Computed values

r²SCAN gives Ti2Rh5GaB2 (space group P4/mbm) a mean Bader basin volume (Ti) of 9.8 Å³, a mean Bader basin volume (Rh) of 16.1 Å³, a mean Bader basin volume (Ga) of 11.4 Å³ and a mean Bader basin volume (B) of 7.1 Å³.